Computed values

We ran DFT (PBEsol) on rhombohedral ordered Ga$_{0.5}$Al$_{0.5}$Sb (space group R3m, no. 160) (uniaxial [0001] strain of -2.25%, laterally clamped) and found that its frequency of the lowest Γ-point optical mode (negative values denote imaginary frequencies) is 40.00 1/cm.
When tetragonal ordered Hf$_{0.25}$Zr$_{0.5}$Ti$_{0.25}$O$_2$ (space group I$\bar{4}$2m, no. 121) (-3% (110) biaxial strain, out-of-plane dimension fixed) is calculated with DFT (r2SCAN), the frequency of the lowest Γ-point optical mode (negative values denote imaginary frequencies) is 100.1 1/cm.
When tetragonal ordered InP$_{0.5}$As$_{0.5}$ (space group P$\bar{4}$m2, no. 115) is calculated with revTPSS, the frequency of the lowest Γ-point optical mode (negative values denote imaginary frequencies) is 53.76 1/cm.
When wurtzite magnesium oxide (space group P6$_3$mc, no. 186) (keeping the ZnO lattice) is calculated with SevenNet-l3i5 (machine-learned potential), the frequency of the lowest Γ-point optical mode (negative values denote imaginary frequencies) is 170.1 1/cm.
When tetragonal NiPd (space group P4/nmm, no. 129) is calculated with PET-OMat-S (machine-learned potential), the frequency of the lowest Γ-point optical mode (negative values denote imaginary frequencies) is 113.8 1/cm.
When B2 nickel monoaluminide (space group Pm$\bar{3}$m, no. 221) (ε$_{biax}$ = +1% in the (001) plane) is calculated with DFT (PBE), the frequency of the lowest Γ-point optical mode (negative values denote imaginary frequencies) is 285.5 1/cm.
We ran rigid-ion Morse (force field) on cubic Cu$_2$O (cuprous oxide) (space group Pn$\bar{3}$m, no. 224) (uniaxial [110] strain of +4.5%, laterally clamped) and found that its frequency of the lowest Γ-point optical mode (negative values denote imaginary frequencies) is 50.35 1/cm.
When purple plague (AuAl2) (space group Fm-3m) (+0.8% uniaxial strain along [001]) is calculated with DFT (PBEsol), the frequency of the lowest Γ-point optical mode (negative values denote imaginary frequencies) is 228.7 1/cm.
We ran DFT (LDA) on orthorhombic ZrSiSe$_4$ (space group Cmmm, no. 65) and found that its frequency of the lowest Γ-point optical mode (negative values denote imaginary frequencies) is -29.79 1/cm.
We ran PET-OMat-S (machine-learned potential) on K2TaNbO6 (space group P4/mmm) (+2.4% uniaxial strain along [001], other dimensions held) and found that its frequency of the lowest Γ-point optical mode (negative values denote imaginary frequencies) is -267.5 1/cm.
When rhombohedral YAgF$_2$I$_2$ (space group R3m, no. 160) is calculated with SevenNet-l3i5+D3(BJ) (machine-learned potential), the frequency of the lowest Γ-point optical mode (negative values denote imaginary frequencies) is -58.48 1/cm.
When hcp rhodium is calculated with DFT (PBEsol), the frequency of the lowest Γ-point optical mode (negative values denote imaginary frequencies) is 159.0 1/cm.
When monoclinic Sn$_3$Si$_2$GeO$_{12}$ (space group P2, no. 3) (at 2.5 gigapascals) is calculated with DFT (PBE), the frequency of the lowest Γ-point optical mode (negative values denote imaginary frequencies) is 58.54 1/cm.
We ran PET-MAD-S 1.6 (machine-learned potential) on TaNi2 (space group I4/mmm) (at 5 GPa) and found that its frequency of the lowest Γ-point optical mode (negative values denote imaginary frequencies) is 184.2 1/cm.
We ran DFT (PBEsol) on VC (space group P-6m2) (+1% biaxial strain in the (0001) plane) and found that its frequency of the lowest Γ-point optical mode (negative values denote imaginary frequencies) is 515.5 1/cm.
When monoclinic Y$_3$Ga$_2$ScN$_6$ (space group Cm, no. 8) is calculated with DFT (PBEsol), the frequency of the lowest Γ-point optical mode (negative values denote imaginary frequencies) is 95.73 1/cm and the one-third of the trace of the high-frequency dielectric tensor is 6.827.